Ag2Be7Te8 (P-4m2); r²SCAN+rVV10; ρ_calc: 5.60 g cm⁻³; energy above the lowest-energy combination of other phases: 54 meV atom⁻¹; cohesive energy per atom: 3.49 eV/atom
In₂Te₃ (R3̄m, #166); HSE06+D3; ρ_calc: 7.05 g cm⁻³; energy above the lowest-energy combination of other phases: 27 meV atom⁻¹ [lab value: In2Te3 (β, sphalerite, F-43m): density = 5.73 g/cm³]
La₂Zn₃Ga₆ (P6̄2m, #189); r²SCAN; ρ_calc: 6.79 g cm⁻³; cohesive energy per atom: 3.16 eV/atom; total DOS at the Fermi energy: 0.394 per eV per atom
Cu4Ti11S24 (R-3); r²SCAN; ρ_calc: 3.60 g cm⁻³; energy above the lowest-energy combination of other phases: 35 meV atom⁻¹; cohesive energy per atom: 4.83 eV/atom; total DOS at the Fermi energy: 0.15 per eV per atom
Ni(NO₃)₂ (P2₁/c, #14); r²SCAN+U; ρ_calc: 3.17 g cm⁻³; energy above the lowest-energy combination of other phases: -134 meV atom⁻¹
stannite Cu₂BeSnS₄; r²SCAN; ρ_calc: 4.34 g cm⁻³; energy above the lowest-energy combination of other phases: 26 meV atom⁻¹; cohesive energy per atom: 3.93 eV/atom
GeSb2B6N6Te (P3); rev-vdW-DF2; ρ_calc: 3.94 g cm⁻³; energy above the lowest-energy combination of other phases: 30 meV atom⁻¹
Au₂InAlTe₄ (I4̄, #82); r²SCAN; ρ_calc: 6.86 g cm⁻³; energy above the lowest-energy combination of other phases: 43 meV atom⁻¹; cohesive energy per atom: 3.06 eV/atom
Sr₁₅LaBi₁₂Br₄ (I4/mmm, #139); r²SCAN+rVV10; ρ_calc: 5.91 g cm⁻³; energy above the lowest-energy combination of other phases: 130 meV atom⁻¹; cohesive energy per atom: 3.42 eV/atom; total DOS at the Fermi energy: 0.51 per eV per atom
Ba₄InSb₃O₁₂ (P4/mmm, #123); r²SCAN+rVV10; ρ_calc: 6.92 g cm⁻³; energy above the lowest-energy combination of other phases: 13 meV atom⁻¹; cohesive energy per atom: 5.07 eV/atom
Ti₇B₁₀N₂ (P6̄m2, #187); r²SCAN; ρ_calc: 4.72 g cm⁻³; energy above the lowest-energy combination of other phases: 36 meV atom⁻¹; cohesive energy per atom: 6.73 eV/atom; total DOS at the Fermi energy: 0.18 per eV per atom
Li2BiInS4 (P2/c); r²SCAN; ρ_calc: 4.77 g cm⁻³; energy above the lowest-energy combination of other phases: 53 meV atom⁻¹; cohesive energy per atom: 3.40 eV/atom